Computed values

(2×1)-reconstructed Si(100) with each dimer atom capped by a single H compared with amorphous SiO₂ bearing 4.1 OH/nm², initial uptake of HfI4 with no inhibitor, precursor pressure of 10 Pa / transition-state theory on optB88-vdW//r2SCAN+rVV10 (no better than guessing on published processes) (remark: r2SCAN+rVV10 missed its lab check on sticking probabilities; first steps on ideal surfaces, not a film's selectivity; one patch of a glass that a learned potential made; the limits are for a further step that takes 1 s or no time; the reference surface relaxed to a lower form; the slab has a lower form; this approach missed its lab check on selectivity) / lower limit of log₁₀[r_uptake(H-terminated Si)/r_uptake(SiO₂)] at 150 °C -18.8 / lower limit of log₁₀[r_uptake(H-terminated Si)/r_uptake(SiO₂)] at 250 °C -16.3 / lower limit of log₁₀[r_uptake(H-terminated Si)/r_uptake(SiO₂)] at 350 °C -14.5 / log₁₀ of the H-terminated Si to SiO₂ uptake-rate ratio at 150 °C (upper limit) -10.9 / log₁₀ of the H-terminated Si to SiO₂ uptake-rate ratio at 250 °C (upper limit) -9.9 / log₁₀ of the H-terminated Si to SiO₂ uptake-rate ratio at 350 °C (upper limit) -9.1